We ran mTASK on trigonal MgPb2ZnTe4 in P3m1, #156 and found that its hole effective mass mh* harmonically averaged over directions is 0.539 m_e.
When triclinic C18H12N4 in P-1, #2 is calculated with r²SCAN+D3(BJ) (remark: doubtful), the hole effective mass mh* harmonically averaged over directions is 0.788 m_e.
When orthorhombic Th4N2Sb2SO in C222, #21 (on the lattice of Th4N2Bi2SO) is calculated with PBEsol (remark: doubtful: the gap is so narrow that the bands may be inverted), the hole effective mass mh* harmonically averaged over directions is 0.217 m_e.
When cubic K3NaNb4O12 in Im-3m, #229 is calculated with GLLB-SC (remark: doubtful), the hole effective mass mh* harmonically averaged over directions is 1.763 m_e.
We ran LDA+U on monoclinic NiGe2F6 in C2/m, #12 and found that its hole effective mass mh* harmonically averaged over directions is 1.557 m_e and its largest local magnetic moment (spin contribution) is 1.775 Bohr magnetons.
When rhombohedral Zn2Mg3S4Se in R3m, #160 is calculated with EV93, the hole effective mass mh* harmonically averaged over directions is 0.756 m_e.
When COS in R3m (at 1.5 GPa) is calculated with optB88-vdW, the hole effective mass mh* harmonically averaged over directions is 2.941 m_e.
We ran PBEsol on monoclinic K3InH2F4 in C2/m, #12 (remark: doubtful) and found that its hole effective mass mh* harmonically averaged over directions is 2.685 m_e.
When C5H5BrClN in Pca21 (at 0.5 GPa) is calculated with r²SCAN (remark: doubtful), the hole effective mass mh* harmonically averaged over directions is 3.983 m_e.
We ran r²SCAN+D3(BJ) on triclinic C8H9NOS in P-1, #2 (remark: doubtful) and found that its hole effective mass mh* harmonically averaged over directions is 3.191 m_e.
We ran PBEsol+D3 on triclinic C7H5Br2NO2 in P-1, #2 (at 2 GPa) and found that its hole effective mass mh* harmonically averaged over directions is 2.543 m_e.
When hexagonal AgCN (silver(I) cyanide) in P6mm, #183 is calculated with r²SCAN+D3(BJ) (remark: doubtful: it relaxed to a cell whose proportions differ from the given one's by over 8%), the hole effective mass mh* harmonically averaged over directions is 1.262 m_e and the median of the energy distribution of optical transitions is 6.176 eV.
We ran PBEsol on rhombohedral PbHfS3 in R3c, #161 (-2.4% biaxial strain in the (0001) plane) and found that its hole effective mass mh* harmonically averaged over directions is 0.565 m_e, its strain energy is 11.55 meV per atom and its mean in-plane normal stress in the tension-positive convention is -3.259 GPa.
When monoclinic Sr2ZnPBi in P2_1/m, #11 is calculated with r²SCAN, the hole effective mass mh* harmonically averaged over directions is 0.122 m_e.
We ran PBEsol on tetragonal Na3NbO8 in I-42m, #121 (remark: doubtful) and found that its hole effective mass mh* harmonically averaged over directions is 5.028 m_e.
We ran TM on O1-NiO2 in P-3m1 (+3.38% shear strain between [11-20] and [1-100]) (remark: doubtful) and found that its hole effective mass mh* harmonically averaged over directions is 3.320 m_e.